Formula; Case; Functional; Remark; Result
the reaction Mo((CH3)3CN)2(N(CH3)2)N* → Mo((CH3)3CN)2N* + N(CH3)2* on Mo/N-terminated β-Mo2N(001); -; harmonic transition-state theory on r²SCAN+rVV10//rev-vdW-DF2; "the same calculation in rev-vdW-DF2 missed its lab check on barriers; the program warned about an electronic state"; "base-10 logarithm of the forward reaction rate constant in s⁻¹ at 200 °C 5.6; base-10 logarithm of the forward reaction rate constant in s⁻¹ at 300 °C 7.0; base-10 logarithm of the forward reaction rate constant in s⁻¹ at 400 °C 8.0; common logarithm of the rate constant of the back reaction in s⁻¹ per site, at 300 °C and unit coverages 10.0"
O*-assisted conversion of Ir(acac)2* to Ir(CH3C(O)CC(CH3)O)(acac)* + OH* on Ir(211); acac: acetylacetonate; harmonic transition-state theory on r²SCAN+rVV10//rev-vdW-DF2; "the same calculation in rev-vdW-DF2 missed its lab check on barriers; the barrier may be too low, as DFT didn't follow the whole path; the barrier may be far too high, as the path may not begin at the reactant's lowest pose"; "log10(k_f/s⁻¹) at 200 °C, per site at unit coverages -13.8; log10(k_f/s⁻¹) at 300 °C, per site at unit coverages -9.1; log10(k_f/s⁻¹) at 400 °C, per site at unit coverages -5.9; common logarithm of the rate constant of the back reaction in s⁻¹ per site, at 300 °C and unit coverages -13.0"
reaction Cu(dmap)2* → Cu(CH3N(CH3)CH2C(CH3)O)(dmap)* + H* on Al-terminated θ-CuAl2(001) precovered with 1.6 dmap per nm²; 1.83 nm² cell, dmap: 1-dimethylamino-2-propoxide; harmonic transition-state theory on optB88-vdW//rev-vdW-DF2; "the same calculation in rev-vdW-DF2 missed its lab check on clean surfaces' barriers; the layer rearranges into a higher form than its reference, and a lower one may exist; may be too fast, as any rise to the separated fragments isn't counted"; "base-10 logarithm of the forward reaction rate constant in s⁻¹ at 200 °C 1.5; base-10 logarithm of the forward reaction rate constant in s⁻¹ at 300 °C 3.6; base-10 logarithm of the forward reaction rate constant in s⁻¹ at 400 °C 5.1; log10 of the reactive sticking probability at 300 °C, assuming no blocking by the layer 0.0"
SiBr2Cl* → SiBrCl* + Br* on Si-terminated TiSi(210) (b < c < a); -; harmonic transition-state theory on r²SCAN+rVV10//rev-vdW-DF2; the same calculation in rev-vdW-DF2 missed its lab check on barriers; "base-10 logarithm of the forward reaction rate constant in s⁻¹ at 200 °C 11.5; base-10 logarithm of the forward reaction rate constant in s⁻¹ at 300 °C 11.7; base-10 logarithm of the forward reaction rate constant in s⁻¹ at 400 °C 11.8; common logarithm of the rate constant of the back reaction in s⁻¹ per site, at 300 °C and unit coverages 10.7"
decomposition of surface-bound CHOH to surface-bound COH and hydrogen adatom on Pt(111); -; harmonic transition-state theory on r²SCAN+rVV10//rev-vdW-DF2; the same calculation in rev-vdW-DF2 missed its lab check on barriers; "base-10 logarithm of the forward reaction rate constant in s⁻¹ at 200 °C 9.8; base-10 logarithm of the forward reaction rate constant in s⁻¹ at 300 °C 10.4; base-10 logarithm of the forward reaction rate constant in s⁻¹ at 400 °C 10.8; common logarithm of the rate constant of the back reaction in s⁻¹ per site, at 300 °C and unit coverages 1.9"
the reaction Ru(tmm)(CO)3* → Ru(CH2C(CH)CH2)(CO)3* + H* on Ru(0001) precovered with 3.1 tmm per nm²; 1.59 nm² cell, tmm: trimethylenemethane; harmonic transition-state theory on RPBE//rev-vdW-DF2; "may be too fast, as any rise to the separated fragments isn't counted; the reactant is unbound in this method, so this means little"; "base-10 logarithm of the forward reaction rate constant in s⁻¹ at 200 °C -25.0; base-10 logarithm of the forward reaction rate constant in s⁻¹ at 300 °C -18.8; base-10 logarithm of the forward reaction rate constant in s⁻¹ at 400 °C -14.5"
surface step RhCl* + H* → Rh* + HCl* on the Rh(211) surface; -; harmonic transition-state theory on optB88-vdW//rev-vdW-DF2; "the same calculation in rev-vdW-DF2 missed its lab check on barriers; freeing the products takes more than this barrier; only an estimate, as no saddle converged; a reactant or product has no intact minimum"; "log10(k_f/s⁻¹) at 200 °C, per site at unit coverages -5.4; log10(k_f/s⁻¹) at 300 °C, per site at unit coverages -2.0; log10(k_f/s⁻¹) at 400 °C, per site at unit coverages 0.4"
the reaction CH3C(CH2)C(CH3)CH3* → dmbd* + H* on Al-terminated RuAl(100); dmbd: 2,3-dimethylbutadiene; harmonic transition-state theory on rev-vdW-DF2; this method missed its lab check on barriers; "base-10 logarithm of the forward reaction rate constant in s⁻¹ at 200 °C 1.8; base-10 logarithm of the forward reaction rate constant in s⁻¹ at 300 °C 3.7; base-10 logarithm of the forward reaction rate constant in s⁻¹ at 400 °C 5.0; common logarithm of the rate constant of the back reaction in s⁻¹ per site, at 300 °C and unit coverages 2.3"
scission of CH3CHCH* into CH2CHCH* and H* on the (011) face of PtSi terminated by Si (axes b < a < c); -; harmonic transition-state theory on r²SCAN+rVV10//rev-vdW-DF2; the same calculation in rev-vdW-DF2 missed its lab check on barriers; "base-10 logarithm of the forward reaction rate constant in s⁻¹ at 200 °C 4.7; base-10 logarithm of the forward reaction rate constant in s⁻¹ at 300 °C 5.9; base-10 logarithm of the forward reaction rate constant in s⁻¹ at 400 °C 6.8; common logarithm of the rate constant of the back reaction in s⁻¹ per site, at 300 °C and unit coverages -1.4"
reaction Ti(cyclo[CCHCHCHCH])Cl3* → TiCl3* + cyclo[CCHCHCHCH]* on Si-terminated C54-TiSi2(111); -; harmonic transition-state theory on rev-vdW-DF2; this method missed its lab check on barriers; "base-10 logarithm of the forward reaction rate constant in s⁻¹ at 200 °C 1.7; base-10 logarithm of the forward reaction rate constant in s⁻¹ at 300 °C 3.7; base-10 logarithm of the forward reaction rate constant in s⁻¹ at 400 °C 5.1"
the reaction cyclo[CH(SiCl2)CHCHCHCH]* → cyclo[CH(SiCl)CHCHCHCH]* + Cl* on Ni-terminated δ-Ni2Si(100) (axes b < a < c); -; harmonic transition-state theory on r²SCAN+rVV10//rev-vdW-DF2; the same calculation in rev-vdW-DF2 missed its lab check on barriers; "base-10 logarithm of the forward reaction rate constant in s⁻¹ at 200 °C 9.1; base-10 logarithm of the forward reaction rate constant in s⁻¹ at 300 °C 9.7; base-10 logarithm of the forward reaction rate constant in s⁻¹ at 400 °C 10.2; common logarithm of the rate constant of the back reaction in s⁻¹ per site, at 300 °C and unit coverages 8.4"
Zn(C2H5)2F_ads + MoOF3_ads → MoO(C2H5)F3_ads + Zn(C2H5)F_ads over Mo(110); -; harmonic transition-state theory on RPBE//rev-vdW-DF2; "a bond is so stretched that an adsorbate may be little more than its pieces; the barrier may be far too high, as the path may not begin at the reactant's lowest pose; only an estimate, as no saddle converged"; "log10(k_f/s⁻¹) at 200 °C, per site at unit coverages -4.3; log10(k_f/s⁻¹) at 300 °C, per site at unit coverages -1.4; log10(k_f/s⁻¹) at 400 °C, per site at unit coverages 0.7"
SiBr4* → SiBr3* + Br* on the Si-terminated (10-11) surface of hexagonal MoSi2; -; harmonic transition-state theory on r²SCAN+rVV10//rev-vdW-DF2; "the same calculation in rev-vdW-DF2 missed its lab check on barriers; the surface itself rearranges"; "base-10 logarithm of the forward reaction rate constant in s⁻¹ at 200 °C 5.9; base-10 logarithm of the forward reaction rate constant in s⁻¹ at 300 °C 7.1; base-10 logarithm of the forward reaction rate constant in s⁻¹ at 400 °C 8.0; common logarithm of the rate constant of the back reaction in s⁻¹ per site, at 300 °C and unit coverages -3.6; reactive sticking coefficient at 300 °C (log10) -5.1"
the reaction CH3C(CH2)N* → CH3CCH2* + N* on N-terminated ε-TaN(10-11); -; harmonic transition-state theory on rev-vdW-DF2; this method missed its lab check on barriers; "base-10 logarithm of the forward reaction rate constant in s⁻¹ at 200 °C -3.2; base-10 logarithm of the forward reaction rate constant in s⁻¹ at 300 °C -0.3; base-10 logarithm of the forward reaction rate constant in s⁻¹ at 400 °C 1.8; common logarithm of the rate constant of the back reaction in s⁻¹ per site, at 300 °C and unit coverages -2.3"
loss of one Cl atom from adsorbed AlCl2F to the Al/Co-terminated CoAl(110) surface, leaving AlClF* and Cl*; -; harmonic transition-state theory on rev-vdW-DF2; this method missed its lab check on barriers; "base-10 logarithm of the forward reaction rate constant in s⁻¹ at 200 °C 12.0; base-10 logarithm of the forward reaction rate constant in s⁻¹ at 300 °C 12.1; base-10 logarithm of the forward reaction rate constant in s⁻¹ at 400 °C 12.2; common logarithm of the rate constant of the back reaction in s⁻¹ per site, at 300 °C and unit coverages 9.3; reactive sticking coefficient at 300 °C (log10) 0.0"
dissociation of adsorbed Nb(CH3O)2 into adsorbed Nb(CH3O) and CH3O on the Si-terminated NbSi2(10-12) surface; -; harmonic transition-state theory on rev-vdW-DF2; "this method missed its lab check on barriers; the saddle has no imaginary mode on a rigid slab"; "base-10 logarithm of the forward reaction rate constant in s⁻¹ at 200 °C 11.5; base-10 logarithm of the forward reaction rate constant in s⁻¹ at 300 °C 11.7; base-10 logarithm of the forward reaction rate constant in s⁻¹ at 400 °C 11.9; common logarithm of the rate constant of the back reaction in s⁻¹ per site, at 300 °C and unit coverages 8.8"
reaction CH2NCH* + O* → CH2NC* + OH* on the Cu(111) surface; -; harmonic transition-state theory on rev-vdW-DF2; this method missed its lab check on barriers; "log10(k_f/s⁻¹) at 200 °C, per site at unit coverages 8.1; log10(k_f/s⁻¹) at 300 °C, per site at unit coverages 9.1; log10(k_f/s⁻¹) at 400 °C, per site at unit coverages 9.8; common logarithm of the rate constant of the back reaction in s⁻¹ per site, at 300 °C and unit coverages 2.9"
surface reaction Al(CH3CH(CH2)CH3)3Cl(ads) + Rh(PF3)2(ads) → Al(CH3CH(CH2)CH3)2Cl(ads) + Rh(CH3CH(CH2)CH3)(PF3)2(ads) on RhAl(110) with Al/Rh termination; -; harmonic transition-state theory on rev-vdW-DF2; this method missed its lab check on barriers; "log10(k_f/s⁻¹) at 200 °C, per site at unit coverages 0.6; log10(k_f/s⁻¹) at 300 °C, per site at unit coverages 2.7; log10(k_f/s⁻¹) at 400 °C, per site at unit coverages 4.2"
loss of one O atom from adsorbed CH3O to the N/Ti-terminated TiN(100) surface, leaving CH3* and O*; -; harmonic transition-state theory on r²SCAN+rVV10//rev-vdW-DF2; "the same calculation in rev-vdW-DF2 missed its lab check on barriers; a structure isn't fully relaxed"; "base-10 logarithm of the forward reaction rate constant in s⁻¹ at 200 °C -7.4; base-10 logarithm of the forward reaction rate constant in s⁻¹ at 300 °C -3.8; base-10 logarithm of the forward reaction rate constant in s⁻¹ at 400 °C -1.2; common logarithm of the rate constant of the back reaction in s⁻¹ per site, at 300 °C and unit coverages -6.6"
reaction Ta((CH3)3CN)(N(CH3)2)2* → Ta((CH3)3CN)(N(CH3)2)* + N(CH3)2* on Al-terminated Al3Ta(110); -; harmonic transition-state theory on rev-vdW-DF2; this method missed its lab check on barriers; "base-10 logarithm of the forward reaction rate constant in s⁻¹ at 200 °C 6.2; base-10 logarithm of the forward reaction rate constant in s⁻¹ at 300 °C 7.5; base-10 logarithm of the forward reaction rate constant in s⁻¹ at 400 °C 8.3; common logarithm of the rate constant of the back reaction in s⁻¹ per site, at 300 °C and unit coverages 3.8"
decomposition of adsorbed Al(CH3CH(CH3)O)(CH3) to adsorbed Al(CH3) and CH3CH(CH3)O on aluminum-terminated Al3Ti(110); -; harmonic transition-state theory on RPBE//rev-vdW-DF2; the saddle has no imaginary mode on a rigid slab; "base-10 logarithm of the forward reaction rate constant in s⁻¹ at 200 °C 6.2; base-10 logarithm of the forward reaction rate constant in s⁻¹ at 300 °C 7.3; base-10 logarithm of the forward reaction rate constant in s⁻¹ at 400 °C 8.0; common logarithm of the rate constant of the back reaction in s⁻¹ per site, at 300 °C and unit coverages 9.3"
reaction CHCHCHCHC* + O* → CHCCHCHC* + OH* on the Ni(111) surface; -; harmonic transition-state theory on RPBE//rev-vdW-DF2; a much lower path may exist; "log10(k_f/s⁻¹) at 200 °C, per site at unit coverages -0.5; log10(k_f/s⁻¹) at 300 °C, per site at unit coverages 2.0; log10(k_f/s⁻¹) at 400 °C, per site at unit coverages 3.7; common logarithm of the rate constant of the back reaction in s⁻¹ per site, at 300 °C and unit coverages 0.2"
elementary step cyclo[C(CH2CH3)(SiH2)CHCHCHCH]* → C5H4Et* + SiH2* on CsCl-type RuSi(110) (Ru/Si termination); -; harmonic transition-state theory on RPBE//rev-vdW-DF2; -; "base-10 logarithm of the forward reaction rate constant in s⁻¹ at 200 °C 7.3; base-10 logarithm of the forward reaction rate constant in s⁻¹ at 300 °C 8.6; base-10 logarithm of the forward reaction rate constant in s⁻¹ at 400 °C 9.5; common logarithm of the rate constant of the back reaction in s⁻¹ per site, at 300 °C and unit coverages 10.8"
reaction Ti(N(CH3)2)4* → Ti(N(CH3)2)3* + N(CH3)2* on Al-terminated γ-TiAl(110); -; harmonic transition-state theory on RPBE//rev-vdW-DF2; the reactant is unbound in this method, so this means little; "base-10 logarithm of the forward reaction rate constant in s⁻¹ at 200 °C 8.9; base-10 logarithm of the forward reaction rate constant in s⁻¹ at 300 °C 9.4; base-10 logarithm of the forward reaction rate constant in s⁻¹ at 400 °C 9.8"